Computed values

[HISS] interfacial In dangling bond backed by two P and one O, with F added, in HfO₂ on In-terminated InP(001), 1.0 Å inside InP from interface 2, where its bottom cation-terminated (001) surface meets HfO₂ (remark: one site in one model; one charge is only metastable; a lower structure may be missing; the passivant also bonds to other atoms; its depth differs with its charge; the same calculation in HSE06 missed its lab check): trap energy E_T − E_V for the +1/0 transition, with respect to the InP valence band = -0.51 eV